When Os on Mo(110) in pseudomorphic registry is calculated with r2SCAN+rVV10, the lower principal misfit strain (positive if stretched) (against its own hcp (0001)) is -6.0 %, the higher principal misfit strain (positive if stretched) (against its own hcp (0001)) is 15.1 % and the ε<sub>xx</sub> = ε<sub>yy</sub> relative to bcc (110) at equal atomic volume (positive = tension) is 3.7 %.

When Nb on Al(111) in pseudomorphic registry is calculated with r2SCAN+rVV10, the ε<sub>min</sub> relative to the film's own bcc (110) (tensile > 0) is -14.4 %, the maximum principal misfit strain against its own bcc (110) plane (positive in tension) is 4.9 % and the biaxial strain ε vs. fcc (111) at equal volume per atom (tensile > 0) is -3.9 %.

We ran r2SCAN+rVV10 on pseudomorphic Pd on V(110) and found that its lower principal misfit strain (positive if stretched) (against its own fcc (111)) is -11.7 %, its higher principal misfit strain (positive if stretched) (against its own fcc (111)) is 8.2 % and its ε<sub>xx</sub> = ε<sub>yy</sub> relative to bcc (110) at equal atomic volume (positive = tension) is -3.6 %.

We ran r2SCAN+rVV10 on Nb on Ir(111) in pseudomorphic registry and found that its ε<sub>min</sub> relative to the film's own bcc (110) (tensile > 0) is -17.7 %, its maximum principal misfit strain against its own bcc (110) plane (positive in tension) is 0.8 % and its biaxial strain ε vs. fcc (111) at equal volume per atom (tensile > 0) is -7.6 %.

We ran r2SCAN+rVV10 on W on Os(0001) in pseudomorphic registry and found that its ε<sub>min</sub> relative to the film's own bcc (110) (tensile > 0) is -13.6 %, its maximum principal misfit strain against its own bcc (110) plane (positive in tension) is 5.8 % and its biaxial strain ε vs. fcc (111) at equal volume per atom (tensile > 0) is -3.1 %.

We ran r2SCAN+rVV10 on Rh on Fe(110) in pseudomorphic registry and found that its lower principal misfit strain (positive if stretched) (against its own fcc (111)) is -13.0 %, its higher principal misfit strain (positive if stretched) (against its own fcc (111)) is 6.6 % and its ε<sub>xx</sub> = ε<sub>yy</sub> relative to bcc (110) at equal atomic volume (positive = tension) is -5.1 %.